Formula & Symmetry & System & Theory & Result \\
\hline
In3B2PAs4 & Imm2 & - & MACE-MPA-0 (machine-learned potential) & shear modulus (VRH average) 17.45 GPa; polycrystalline Young's modulus (Hill) 48.17 GPa; Poisson's ratio (Voigt–Reuss–Hill average) 0.380; Vickers hardness H_V from an empirical formula 2.635 GPa; longitudinal acoustic velocity (polycrystalline average) 4.144 km s⁻¹; aggregate shear-wave velocity V_S 1.824 km s⁻¹ \\
PbPt8 & I4/mmm & - & SevenNet-l3i5 (machine-learned potential) & shear modulus (VRH average) 32.80 GPa; polycrystalline Young's modulus (Hill) 93.17 GPa; elastic stiffness c11 233.3 GPa; elastic stiffness c12 165.3 GPa; elastic stiffness c13 181.7 GPa; elastic stiffness c33 236.5 GPa \\
Tl2BaCd2Se4 & C2/m & - & DFT (PBEsol) & shear modulus (VRH average) 6.50 GPa; polycrystalline Young's modulus (Hill) 17.71 GPa; Poisson's ratio (Voigt–Reuss–Hill average) 0.362; longitudinal acoustic velocity (polycrystalline average) 2.134 km s⁻¹; aggregate shear-wave velocity V_S 0.993 km s⁻¹ \\
NbZrCAs & P3m1 & - & PET-MAD-S 1.6 (machine-learned potential) & shear modulus (VRH average) 113.2 GPa; polycrystalline Young's modulus (Hill) 276.8 GPa; highest Gamma-point phonon wavenumber of the calculated cell 529.4 cm-1; configurational energy relative to the ordered P-3m1 structure containing 10% unlike pairs 18.54 meV per atom; Poisson's ratio (Voigt–Reuss–Hill average) 0.223; longitudinal acoustic velocity (polycrystalline average) 6.568 km s⁻¹ \\
InAg4Au & Cmmm & - & PET-OMat-S (machine-learned potential) & shear modulus (VRH average) 20.51 GPa; polycrystalline Young's modulus (Hill) 57.00 GPa; Poisson's ratio (Voigt–Reuss–Hill average) 0.390; longitudinal acoustic velocity (polycrystalline average) 3.196 km s⁻¹; aggregate shear-wave velocity V_S 1.360 km s⁻¹; Debye temperature (elastic) 172.9 K \\
PtHf2Si2 & Immm & - & PET-OMat-S (machine-learned potential) & shear modulus (VRH average) 84.72 GPa; polycrystalline Young's modulus (Hill) 216.4 GPa; Poisson's ratio (Voigt–Reuss–Hill average) 0.277; longitudinal acoustic velocity (polycrystalline average) 4.764 km s⁻¹; aggregate shear-wave velocity V_S 2.646 km s⁻¹; Debye temperature (elastic) 343.3 K \\
RuTa7 & Im-3m & - & PET-OMat-S (machine-learned potential) & shear modulus (VRH average) 47.61 GPa; polycrystalline Young's modulus (Hill) 132.4 GPa; elastic stiffness c11 279.8 GPa; elastic stiffness c12 163.3 GPa; elastic stiffness c44 41.59 GPa; Poisson's ratio (Voigt–Reuss–Hill average) 0.391 \\
PbO & Fm-3m & - & N12 & shear modulus (VRH average) 38.23 GPa; polycrystalline Young's modulus (Hill) 101.3 GPa; elastic stiffness c11 166.9 GPa; elastic stiffness c12 61.47 GPa; elastic stiffness c44 30.77 GPa; Poisson's ratio (Voigt–Reuss–Hill average) 0.325 \\
Ti6IrBi & Pm-3 & - & PET-OMat-S (machine-learned potential) & shear modulus (VRH average) 46.66 GPa; polycrystalline Young's modulus (Hill) 125.4 GPa; elastic stiffness c11 216.8 GPa; elastic stiffness c12 92.00 GPa; elastic stiffness c44 38.36 GPa; Poisson's ratio (Voigt–Reuss–Hill average) 0.344 \\
In4Te2SeS & R3m & - & r2SCAN+D3(BJ) & shear modulus (VRH average) 14.46 GPa; polycrystalline Young's modulus (Hill) 36.50 GPa; elastic stiffness c11 64.13 GPa; elastic stiffness c12 20.38 GPa; elastic stiffness c13 13.01 GPa \\
Bi2Mg4N & I4/mmm & - & PET-OMat-S (machine-learned potential) & shear modulus (VRH average) 24.20 GPa; polycrystalline Young's modulus (Hill) 63.74 GPa; elastic stiffness c11 84.57 GPa; elastic stiffness c12 48.93 GPa; elastic stiffness c13 41.07 GPa; elastic stiffness c33 90.72 GPa \\
CsLiIrCl6 & P312 & - & MACE-MPA-0 (machine-learned potential) & shear modulus (VRH average) 5.62 GPa; polycrystalline Young's modulus (Hill) 14.88 GPa; elastic stiffness c11 22.88 GPa; elastic stiffness c12 11.77 GPa; elastic stiffness c13 9.36 GPa; elastic stiffness c33 20.31 GPa \\
Ga3InP2Sb2 & Cc & - & PET-OMat-S (machine-learned potential) & shear modulus (VRH average) 30.05 GPa; polycrystalline Young's modulus (Hill) 75.59 GPa; highest Gamma-point phonon wavenumber of the calculated cell 311.4 cm-1; energy relative to the Cmm2 ordering 5.627 meV per atom; Poisson's ratio (Voigt–Reuss–Hill average) 0.258; Vickers hardness H_V from an empirical formula 4.538 GPa \\
TiHfGe2O8 & C2/m & - & DFT (PBEsol) & shear modulus (VRH average) 119.0 GPa; polycrystalline Young's modulus (Hill) 303.7 GPa; Poisson's ratio (Voigt–Reuss–Hill average) 0.276; longitudinal acoustic velocity (polycrystalline average) 7.612 km s⁻¹; aggregate shear-wave velocity V_S 4.234 km s⁻¹ \\
Ni8VTa & Pmmm & - & SevenNet-l3i5 (machine-learned potential) & shear modulus (VRH average) 56.89 GPa; polycrystalline Young's modulus (Hill) 155.7 GPa; Poisson's ratio (Voigt–Reuss–Hill average) 0.369; longitudinal acoustic velocity (polycrystalline average) 5.251 km s⁻¹; aggregate shear-wave velocity V_S 2.395 km s⁻¹; Debye temperature (elastic) 353.6 K \\
C20H10Cl8O4 & P-1 & - & SevenNet-l3i5+D3(BJ) (machine-learned potential) & shear modulus (VRH average) 4.12 GPa; polycrystalline Young's modulus (Hill) 10.81 GPa; Poisson's ratio (Voigt–Reuss–Hill average) 0.311 \\
AlPt2Cr & P4/mmm & - & PET-OMat-S (machine-learned potential) & shear modulus (VRH average) 77.74 GPa; polycrystalline Young's modulus (Hill) 201.8 GPa; highest Gamma-point phonon wavenumber of the calculated cell 284.2 cm-1; Poisson's ratio (Voigt–Reuss–Hill average) 0.298; longitudinal acoustic velocity (polycrystalline average) 4.528 km s⁻¹; aggregate shear-wave velocity V_S 2.429 km s⁻¹ \\
Ta7Ni6 & R-3m & - & PET-OMat-S (machine-learned potential) & shear modulus (VRH average) 88.53 GPa; polycrystalline Young's modulus (Hill) 231.7 GPa; elastic stiffness c11 327.5 GPa; elastic stiffness c12 141.7 GPa; elastic stiffness c13 133.5 GPa; elastic stiffness c33 340.6 GPa \\
Mn2NbB4 & Immm & - & PET-OMat-S (machine-learned potential) & shear modulus (VRH average) 185.0 GPa; polycrystalline Young's modulus (Hill) 448.9 GPa; Poisson's ratio (Voigt–Reuss–Hill average) 0.213; longitudinal acoustic velocity (polycrystalline average) 8.777 km s⁻¹; aggregate shear-wave velocity V_S 5.298 km s⁻¹; Debye temperature (elastic) 842.9 K \\
CrAgLiO4 & I-4 & lattice parameters set to LiAgMoO4 values & DFT (PBEsol) & shear modulus (VRH average) 13.76 GPa; polycrystalline Young's modulus (Hill) 35.78 GPa; elastic stiffness c11 41.98 GPa; elastic stiffness c12 16.73 GPa; elastic stiffness c13 26.08 GPa \\
YMnFeSi2 & C2 & - & PET-OMat-S (machine-learned potential) & shear modulus (VRH average) 66.90 GPa; polycrystalline Young's modulus (Hill) 171.2 GPa; highest Gamma-point phonon wavenumber of the calculated cell 410.9 cm-1; energy relative to the I-4m2 ordering 4.884 meV per atom; Poisson's ratio (Voigt–Reuss–Hill average) 0.280; longitudinal acoustic velocity (polycrystalline average) 6.276 km s⁻¹ \\
Rb2O & Pnma & lattice parameters set to K2O values & PET-OMAD-S (machine-learned potential) & shear modulus (VRH average) 23.15 GPa; polycrystalline Young's modulus (Hill) 60.79 GPa; Poisson's ratio (Voigt–Reuss–Hill average) 0.313; longitudinal acoustic velocity (polycrystalline average) 4.017 km s⁻¹; aggregate shear-wave velocity V_S 2.097 km s⁻¹; Debye temperature (elastic) 258.8 K \\
Ni3Ag & Pmm2 & - & SevenNet-l3i5 (machine-learned potential) & shear modulus (VRH average) 48.87 GPa; polycrystalline Young's modulus (Hill) 133.5 GPa; Poisson's ratio (Voigt–Reuss–Hill average) 0.366; longitudinal acoustic velocity (polycrystalline average) 4.992 km s⁻¹; aggregate shear-wave velocity V_S 2.295 km s⁻¹; Debye temperature (elastic) 329.9 K \\
Ga2In2S5Se & C2 & - & PET-OMat-S+D3(BJ) (machine-learned potential) & shear modulus (VRH average) 22.32 GPa; polycrystalline Young's modulus (Hill) 61.16 GPa; Poisson's ratio (Voigt–Reuss–Hill average) 0.370; longitudinal acoustic velocity (polycrystalline average) 4.713 km s⁻¹; aggregate shear-wave velocity V_S 2.139 km s⁻¹; Debye temperature (elastic) 261.4 K \\
NbGe7C8 & P3m1 & - & PET-OMat-S (machine-learned potential) & shear modulus (VRH average) 108.9 GPa; polycrystalline Young's modulus (Hill) 267.3 GPa; elastic stiffness c11 337.7 GPa; elastic stiffness c12 86.93 GPa; elastic stiffness c13 60.03 GPa; elastic stiffness c33 380.3 GPa \\
Zn4AuLi3Pd4Ba4 & R3m & - & PET-OMat-S (machine-learned potential) & shear modulus (VRH average) 13.94 GPa; polycrystalline Young's modulus (Hill) 37.17 GPa; elastic stiffness c11 70.35 GPa; elastic stiffness c12 36.65 GPa; elastic stiffness c13 19.63 GPa; elastic stiffness c33 51.83 GPa \\
Cd3MgSe2Te2 & P3m1 & - & PET-MAD-S 1.6+D3(BJ) (machine-learned potential) & shear modulus (VRH average) 11.58 GPa; polycrystalline Young's modulus (Hill) 31.87 GPa; elastic stiffness c11 60.44 GPa; elastic stiffness c12 35.80 GPa; elastic stiffness c13 30.68 GPa; elastic stiffness c33 70.05 GPa \\
Zn2Hg3Se2Te3 & Imm2 & - & PET-OMat-S (machine-learned potential) & shear modulus (VRH average) 16.67 GPa; polycrystalline Young's modulus (Hill) 43.99 GPa; Poisson's ratio (Voigt–Reuss–Hill average) 0.320; longitudinal acoustic velocity (polycrystalline average) 3.047 km s⁻¹; aggregate shear-wave velocity V_S 1.569 km s⁻¹; Debye temperature (elastic) 166.1 K \\
BiSF & P3m1 & - & rev-vdW-DF2 & shear modulus (VRH average) 17.89 GPa; polycrystalline Young's modulus (Hill) 46.49 GPa; ΔE relative to Pnma 60.96 meV per atom; Poisson's ratio (Voigt–Reuss–Hill average) 0.299 \\
In5Ni & I4/mcm & - & MACE-MPA-0 (machine-learned potential) & shear modulus (VRH average) 15.21 GPa; polycrystalline Young's modulus (Hill) 41.53 GPa; ΔE relative to Pmma 25.72 meV per atom; Poisson's ratio (Voigt–Reuss–Hill average) 0.366; longitudinal acoustic velocity (polycrystalline average) 3.062 km s⁻¹; aggregate shear-wave velocity V_S 1.409 km s⁻¹ \\
Hg3MgS2Se2 & R3m & - & SevenNet-l3i5 (machine-learned potential) & shear modulus (VRH average) 14.19 GPa; polycrystalline Young's modulus (Hill) 38.52 GPa; elastic stiffness c11 67.17 GPa; elastic stiffness c12 35.40 GPa; elastic stiffness c13 31.33 GPa; elastic stiffness c33 74.20 GPa \\
Bi4Al4GaInP2 & Cm & - & MACE-MPA-0+D3(BJ) (machine-learned potential) & shear modulus (VRH average) 17.07 GPa; polycrystalline Young's modulus (Hill) 46.61 GPa; Poisson's ratio (Voigt–Reuss–Hill average) 0.365; longitudinal acoustic velocity (polycrystalline average) 3.720 km s⁻¹; aggregate shear-wave velocity V_S 1.715 km s⁻¹; Debye temperature (elastic) 188.6 K \\